First-principles data

| compound | space group | case | method | average DOS within approximately ±0.2 eV of the Fermi level [states/eV per atom] |
|---|---|---|---|---|
| (010) orthorhombic Ta3Mo surface | Immm, orthorhombic | 4.6 Å thick film | HSE06 hybrid DFT | 1.052 |